When a P-for-Se substitution (P_{Se}) (site 5 of 7) in ScSe7Y4 (space group #8) (1 in every 21 substituted) is calculated with DFT-HSE06, the substitution energy is 0.84 eV. When a C-for-O substitution (C_{O}) in OTi6 (space group #163) (1 in every 6 substituted) is calculated with DFT-PBEsol, the substitution energy is 4.28 eV. We ran vdW-DF on a Sc-for-Zr substitution (Sc_{Zr}) in Al5Ni2Zr (space group #12) (1 in every 4 substituted) (remark: doubtful: it includes the strain energy of another functional's geometry) and found that its substitution energy is 0.24 eV. When a Pb-for-Sn substitution (Pb_{Sn}) in BaLa2O6Sn (space group #14) (1 in every 4 substituted) is calculated with DFT-HSE06, the substitution energy is 2.76 eV. When an O-for-S substitution (O_{S}) in CdCu2GeS2Te2 (space group #42) (1 in every 8 substituted) is calculated with DFT-HSE06, the substitution energy is -0.39 eV. We ran r2SCAN+rVV10 on Fe substituting for Pd in CoPdNi2 (space group P-6m2) (1 in 9) (remark: doubtful: it includes the strain energy of another functional's geometry) and found that its substitution energy is -0.63 eV. We ran DFT-PBEsol on a Bi-for-Ag substitution (Bi_{Ag}) in Ag2O3 (space group #43) (1 in every 12 substituted) and found that its substitution energy is -2.54 eV. We ran DFT-PBEsol on a Ga-for-Zn substitution (Ga_{Zn}) (site 2 of 3) in Al3La2SiZn4 (space group #21) (1 in every 12 substituted) and found that its substitution energy is -0.29 eV. When a Zn-for-Co substitution (Zn_{Co}) in CoSi2Zr6 (space group #157) (1 in every 6 substituted) is calculated with DFT-PBEsol, the substitution energy is 0.36 eV. We ran DFT-HSE06 on an Y-for-Sc substitution (Y_{Sc}) (site 1 of 4) in In2Sc9Zr (space group #123) (1 in every 18 substituted) and found that its substitution energy is 0.36 eV. We ran r2SCAN+rVV10 on a Li-for-Pd substitution (Li_{Pd}) in Au3PdZr2 (space group #99) (1 in every 4 substituted) and found that its substitution energy is 1.41 eV. We ran DFT-r2SCAN on an O-for-B substitution (O_{B}) in orthorhombic B2Ru (1 in every 16 substituted) and found that its substitution energy is 0.48 eV. We ran DFT-PBEsol on a Ga-for-In substitution (Ga_{In}) (site 2 of 2) in Br3InK (space group #147) (1 in every 8 substituted) and found that its substitution energy is 0.04 eV. We ran PET-MAD-S 1.6 (machine-learned potential) on a Sb-for-As substitution (Sb_{As}) in AsPb3Zr5 (space group #193) (1 in every 4 substituted) and found that its substitution energy is 1.54 eV. When a Sn-for-Si substitution (Sn_{Si}) (site 2 of 3) in Ge2Si3 (space group #119) (1 in every 18 substituted) is calculated with DFT-PBEsol, the substitution energy is 0.43 eV. When a La-for-Y substitution (La_{Y}) (next to 6 Se) in SSe3Y4 (space group #221) (1 in every 16 substituted) is calculated with DFT-r2SCAN, the substitution energy is -0.24 eV. We ran DFT-HSE06 on a Cl-for-Se substitution (Cl_{Se}) (next to 3 Ba and 3 La) in BaLa2Se3 (space group #164) (1 in every 12 substituted) and found that its substitution energy is 0.79 eV. When a Ru-for-Rh substitution (Ru_{Rh}) in skutterudite As3Rh (1 in every 8 substituted) is calculated with mBEEF (remark: doubtful: it includes the strain energy of another functional's geometry), the substitution energy is 0.78 eV. We ran PET-OMAD-S (machine-learned potential) on a Sc-for-Zr substitution (Sc_{Zr}) (13-fold site) in Co2Si4Zr3 (space group #12) (1 in every 9 substituted) and found that its substitution energy is 0.04 eV. When a Na-for-Ni substitution (Na_{Ni}) in Al2NiO4 (space group #141) (1 in every 4 substituted) is calculated with DFT-r2SCAN (remark: doubtful: it includes the strain energy of another functional's geometry), the substitution energy is -1.70 eV. We ran DFT-PBEsol on an Au-for-Si substitution (Au_{Si}) in orthorhombic N2SiZn (space group #33) (1 in every 8 substituted) and found that its substitution energy is 9.51 eV. We ran BLYP on a vanadium-for-W substitution (site 3 of 3) in MoW5 (space group #123) (1 in every 20 substituted) (remark: doubtful: it includes the strain energy of another functional's geometry) and found that its substitution energy is -0.42 eV. When a Hg-for-Au substitution (Hg_{Au}) in Au2Cu (space group #139) (1 in every 18 substituted) is calculated with r2SCAN+SOC (remark: doubtful: it includes the strain energy of another functional's geometry), the substitution energy is 0.25 eV. When Ag substituting for Si in Nb3Si2 (space group P4/mbm) (1 in 12) is calculated with PET-OMat-S (machine-learned potential), the substitution energy is 2.25 eV. We ran r2SCAN+rVV10 on Fe substituting for Cr in Cr6AlP (space group Pm-3) (1 in 24) and found that its substitution energy is 0.75 eV. We ran DFT-r2SCAN on a Co-for-Ni substitution (Co_{Ni}) (12-fold site) in Cu6LaNi6 (space group #12) (1 in every 12 substituted) and found that its substitution energy is 0.36 eV. We ran BEEF-vdW on Pb substituting for Si (site 4 of 6) in Sn2Ge2Si3 (space group Cm) (1 in 18) (remark: doubtful: it includes the strain energy of another functional's geometry) and found that its substitution energy is 0.50 eV. We ran DFT-r2SCAN on Ge substituting for Si (next to 3 Co, 4 Hf, 1 Nb and 1 Si) in HfNbCoSi2 (space group C2/m) (1 in 12) and found that its substitution energy is 0.76 eV. When a Pb-for-Cu substitution (Pb_{Cu}) in BCuS2 (space group #122) (1 in every 8 substituted) is calculated with DFT-PBEsol, the substitution energy is 4.36 eV. When a Zr-for-Nb substitution (Zr_{Nb}) (site 3 of 4) in IrNb4Pd3Si4 (space group #6) (1 in every 8 substituted) is calculated with DFT-HSE06, the substitution energy is -0.82 eV. When a Ga-for-Si substitution (Ga_{Si}) (next to 1 Hf, 5 Si, 1 Ta and 3 V) in HfSi6TaV (space group #3) (1 in every 24 substituted) is calculated with SevenNet-0 (machine-learned potential), the substitution energy is 0.29 eV. When a Mn-for-Al substitution (Mn_{Al}) (site 2 of 2) in rhombohedral Al4C3 (1 in every 16 substituted) is calculated with DFT-HSE06 (remark: doubtful: it includes the strain energy of another functional's geometry), the substitution energy is 1.77 eV.